{"formula": "bare Cu(111)", "case": "Cl atom (bonded to Si, and to Cu of the surface; one of 2 alike) of intact adsorbed SiCl3, coverage 1.14 per nm²", "xc": "r2SCAN ΔSCF on r2SCAN+rVV10 geometries", "remark": "not checked against measurements", "core-level Cl 2p3/2 binding-energy shift (relative to Cl bonded to H in gaseous HCl, after adding the adsorbate-free surface's work function) [eV]": -3.53, "initial-state part of the Cl 2p3/2 shift (relative to Cl bonded to H in gaseous HCl, after adding the adsorbate-free surface's work function) [eV]": 0.27, "final-state (screening) part of the Cl 2p3/2 shift (relative to Cl bonded to H in gaseous HCl, after adding the adsorbate-free surface's work function) [eV]": -3.80}
{"formula": "(2×1)-reconstructed Si(100) surface with each dimer atom capped by one H", "case": "Cl atom (bonded to Nb; Cl-Nb 2.33 Å; one of 4 alike) of intact adsorbed NbCl5, coverage 0.85 per nm²", "xc": "HSE06 ΔSCF on r2SCAN+rVV10 geometries", "remark": "not checked against measurements; less sure, as electrons probably drifted into a level that the hole pulls down", "core-level Cl 2p3/2 binding-energy shift (relative to Cl bonded to Nb in gaseous NbCl5, a mean over 5 such atoms) [eV]": -2.14}
{"formula": "adsorbate-free Au(111)", "case": "Cl atom (in Cl4Mo; bonded to Mo; Cl-Mo 2.31 Å) of the adsorbed product of the step MoCl5 → MoCl4* + Cl*, coverage 0.86 per nm²", "xc": "r2SCAN ΔSCF on r2SCAN+rVV10 geometries", "remark": "not checked against measurements; the real surface's full reconstruction is left out; the product may have lower forms", "core-level Cl 2p3/2 binding-energy shift (relative to Cl bonded to H in gaseous HCl, after adding the adsorbate-free surface's work function) [eV]": -4.43, "initial-state part of the Cl 2p3/2 shift (relative to Cl bonded to H in gaseous HCl, after adding the adsorbate-free surface's work function) [eV]": -0.13, "final-state (screening) part of the Cl 2p3/2 shift (relative to Cl bonded to H in gaseous HCl, after adding the adsorbate-free surface's work function) [eV]": -4.30}
{"formula": "fluorinated wurtzite ZnO(10-10) with 11.9 F per nm²", "case": "Cl atom (in Cl3Ti; bonded to Ti; one of 2 alike) of reacted TiCl4 (split into Cl3Ti (on F, O and Zn) and Cl (on Zn)), coverage 0.75 per nm²", "xc": "r2SCAN ΔSCF on r2SCAN+rVV10 geometries", "remark": "not checked against measurements; the surface is metastable, as it has a lower form; other products may be lower", "core-level Cl 2p3/2 binding-energy shift (relative to Cl bonded to Ti in gaseous TiCl4) [eV]": -0.61, "initial-state part of the Cl 2p3/2 shift (relative to Cl bonded to Ti in gaseous TiCl4) [eV]": 0.56, "final-state (screening) part of the Cl 2p3/2 shift (relative to Cl bonded to Ti in gaseous TiCl4) [eV]": -1.17}
{"formula": "amorphous HfO2 with a surface OH density of 6.7 nm⁻²", "case": "Cl atom (bonded to Ge; accepting an H bond from O; one of 3 alike) of intact adsorbed GeCl4, coverage 0.84 per nm²", "xc": "PBEsol ΔSCF on r2SCAN+rVV10 geometries", "remark": "not checked against measurements; one small patch, and a learned potential made the glass; at best metastable, as a reacted form is lower", "core-level Cl 2p3/2 binding-energy shift (relative to Cl bonded to Ge in gaseous GeCl4) [eV]": -3.49}
{"formula": "α-cristobalite SiO2(101) slab with single (Q3) silanols at a coverage of 4.9 nm⁻²", "case": "Cl atom (bonded to Ga; accepting 2 H bonds from O) of intact adsorbed GaMe2Cl, coverage 0.61 per nm²", "xc": "PBEsol ΔSCF on r2SCAN+rVV10 geometries", "remark": "not checked against measurements", "core-level Cl 2p3/2 binding-energy shift (relative to Cl bonded to Ga in gaseous GaMe2Cl) [eV]": -0.57}
{"formula": "(2×1)-reconstructed Ge(100) surface with each dimer atom capped by one H", "case": "Cl atom (in Cl2MoO2; bonded to Mo; one of 2 alike) of reacted MoO2Cl2 (inserted into a surface Ge-Ge bond), coverage 0.78 per nm²", "xc": "PBEsol ΔSCF on r2SCAN+rVV10 geometries", "remark": "not checked against measurements; other products may be lower; less sure, as electrons probably drifted into a level that the hole pulls down", "core-level Cl 2p3/2 binding-energy shift (relative to Cl bonded to Mo in gaseous MoO2Cl2) [eV]": -3.68}
{"formula": "bare monoclinic ZrO2(-111)", "case": "Cl atom (bonded to Si, and to Zr of the surface) of intact adsorbed SiH2Cl2, coverage 0.75 per nm²", "xc": "r2SCAN ΔSCF on r2SCAN+rVV10 geometries", "remark": "not checked against measurements; at best metastable, as a reacted form is lower", "core-level Cl 2p3/2 binding-energy shift (relative to Cl bonded to Si in gaseous SiH2Cl2) [eV]": -2.02, "initial-state part of the Cl 2p3/2 shift (relative to Cl bonded to Si in gaseous SiH2Cl2) [eV]": -0.28, "final-state (screening) part of the Cl 2p3/2 shift (relative to Cl bonded to Si in gaseous SiH2Cl2) [eV]": -1.74}